Calculations on Ni9BC4N (space group P3m1) with r2SCAN (remark: the magnetic order is undecided) yield a largest local moment of 0.89 Bohr magnetons, a spontaneous magnetization of 0.54 T, a spin polarization ratio at the Fermi energy (absolute value) of 69 % and an energetic preference for ferromagnetism over the lowest-lying alternative ordering of 0.0 meV per magnetic atom.